First-principles data

crystal  symmetry  system  theory  remark  result
Mg3Y2Co2  Cmmm  (100) surface, 3.7 Å film  HISS  -  magnetic moment per atom 0.37 μB/atom
Sr2SiGeH12  No. 166  -  PBEsol+D3  doubtful: the cell and its end members may not have kept one structure  E_mix (ref. SrGeH6 and SrSiH6, both R-3m) 1.246 meV atom⁻¹
CsO3Cl  No. 160  (11-20) face, 9.5 Å film  LDA  doubtful: it includes the strain energy of another functional's geometry  surface energy σ 0.23 J/m^2
NaHF2  Pnnm  -  HSE06  -  calculated largest eigenvalue gap in the neighborhood of the Fermi level 9.562 eV; calculated highest occupied to lowest unoccupied eigenvalue gap 9.562 eV
SrLaCu2Ga12  I4/mmm  -  r²SCAN  -  mass per unit volume 6.592 g/cm^3; mean nearest-neighbour distance 2.623 Å; a 6.227 Å; length of lattice vector c 15.46 Å; mean nearest-neighbour (NN) distance of strontium for a coordination number of 16 3.364 Å; mean nearest-neighbour (NN) distance of lanthanum for a coordination number of 16 3.371 Å
AgPdZr  No. 194  -  PBEsol  -  density of states within about 0.2 eV of the Fermi energy 0.672 states/eV per atom; shear modulus (VRH average) 31.19 GPa; E_VRH 87.42 GPa; elastic stiffness constant C11 192.3 GPa; elastic stiffness constant C12 142.3 GPa; elastic stiffness constant C13 113.7 GPa
Nb6CP2  No. 12  -  optB88-vdW  -  density of states within about 0.4 eV of the Fermi energy 0.473 states/eV per atom
MoCs2O2S2  No. 15  -  SG4  -  calculated minimum direct energy gap 2.574 eV
AlIn4As3Sb2  No. 8  (010) face, 6.5 Å film  r²SCAN  -  surface energy σ 0.56 J/m^2
AlTi2  No. 189  (10-10) face, 8.7 Å film  LDA  -  density of states within about 0.2 eV of the Fermi energy 0.968 states/eV per atom
MnCaCl6  No. 5  2D slab, 1 layer  HISS  -  magnetic moment per atom 0.38 μB/atom
HfTi2VSi8  P1  neutral V-on-Si antisite (next to 2 Hf, 2 Si and 4 Ti), 36-atom cell, from the pure elements  r2SCAN+SOC  doubtful: it includes the strain energy of another functional's geometry  E_form 0.88 eV
ordered Hf0.5Zr1.5S3  No. 12  carbon-for-sulfur substitution (site 2 of 2), 1 in 18  r²SCAN  doubtful: the cells may differ in a second way, such as a distortion that only some of them made, so their differences needn't come from the stated change  substitution energy E_sub 2.57 eV
Fe2MnF8  No. 121  (101) face, 8.7 Å film  WC  not the ground state; doubtful: it includes the strain energy of another functional's geometry  surface energy σ 0.43 J/m^2
SrSbO3  No. 12  -  PBEsol  -  average volume per atom 14.3 Å^3/atom
AuNiBa6  No. 163  -  MS1  doubtful: it includes the strain energy of another functional's geometry  formation energy per atom -0.19 eV per atom
LiAg3Cl4  I-42m  (100) surface, 5.8 Å film  r²SCAN  -  EA 4.36 eV
AgTi4C3  No. 194  gold-for-silver substitution, 25% Au  r²SCAN  -  a 3.072 Å; length of lattice vector c 23.80 Å; average bond length at the dopant site (12 nearest neighbors) 2.971 Å; per-atom volume change ΔV/V_0 -0.329 %
SrV3O7  Pmmn  Cl substituting for O (2-fold site), 7.14% Cl  LDA+U  -  total spin magnetic moment of the cell 7 μB; maximum spin magnetic moment on a single atom 1.877 μB
Ag5Ni6Ir  No. 71  -  PET-OMat-S (machine-learned potential)  -  Debye temperature from elastic wave velocities 300.0 K
Bi2ZrHf3As2  No. 156  (11-20) face, 5.9 Å film  WC  doubtful: it includes the strain energy of another functional's geometry  surface energy σ 1.53 J/m^2
IrBa3O6  No. 12  (010) face, 12.0 Å film  r²SCAN  not the ground state  ionization potential 3.90 eV
SnInCu  -  (101) surface slab, about 11 Å thick ({111} on the underlying cubic axes), with Au for the outermost In  PBEsol  -  mean nearest-neighbour distance 2.664 Å; thickness t measured between outermost atomic centres 9.221 Å; nearest-neighbour distance from a substitution site to the rest of the slab 2.613 Å
Pb2Tl2Se3  No. 12  -  r²SCAN  -  electron band mass 0.19 m0
Tl6SePo2  No. 12  (001) face, 8.2 Å film  PBEsol  -  surface energy σ 0.27 J/m^2
Sc3Mn2PdGe3  Amm2  (010) surface, 22.5 Å film  vdW-DF2  not the ground state  magnetic moment per atom 0.47 μB/atom
Ni2SrP2  No. 139  (100) face, 3.9 Å film  PBEsol+DMFT  -  largest long-lived d-shell local moment in the paramagnetic state 0.035 μB; maximum equal-time d-shell moment 0.984 μB
NiPtCo2Fe2  No. 164  (10-10) face, 10.5 Å film  PBEsol  -  density of states within about 0.2 eV of the Fermi energy 0.774 states/eV per atom; spin polarization near E_F -53.57 %; maximum spin magnetic moment on a single atom 2.971 μB
Be4Si4SbNAs6  No. 1  -  PET-OMat-S (machine-learned potential)  -  formation energy per atom -0.15 eV per atom
delta′-dititanium nitride  -  tantalum-for-titanium substitution, 1 in 20  BEEF-vdW  -  density of states within about 0.4 eV of the Fermi energy 0.516 states/eV per atom
Hf3Nb3TiC7  Cm  neutral C vacancy (site 3 of 7), 42-atom cell, from the pure elements  PBEsol  -  E_form 0.16 eV
TaHfC2  No. 129  (110) face, 11.3 Å film  PBEsol  -  surface energy σ 1.79 J/m^2